At the HSE06 hybrid DFT level, SrPbPt2O6 (P21/m) shows a computed least direct gap of 3.34 eV.

At the r2SCAN meta-GGA level, Hf2GeSi3 (Amm2) (remark: with spin-orbit coupling) shows an energy above competing phases of 43 meV/atom.

At the r2SCAN meta-GGA level, Si4B4O7N4H2 (Pm) shows a density of 1.83 g/cm³, an energy above competing phases of 18 meV/atom and a cohesive energy of 6.17 eV/atom.

At the r2SCAN meta-GGA level, AcAgO2 (R-3m) shows a density of 7.18 g/cm³, an energy above competing phases of 47 meV/atom and a cohesive energy of 5.34 eV/atom.

According to r2SCAN meta-GGA, the (001) facet of CoPd2Sn3Te3 (Pca21) (slab: large) has an adsorption energy of F by r2SCAN of -0.32 eV.

At the r2SCAN meta-GGA level, the (111) surface of TiFeOsSi (F-43m) (no spin) (remark: may be polar) shows a surface energy of 3.2 J/m².

At the the study of a defect (r2SCAN, along one configuration coordinate) level, Ni_Cu in CaYCuHgO4 (P2/m) shows a room-temperature width of the acceptor's emission band of 0.50 eV and a defect's Huang-Rhys factor of 10.3.

According to r2SCAN+rVV10, the (116) facet of ThRu2Si2 (I4/mmm) has a work function of 4.0 eV.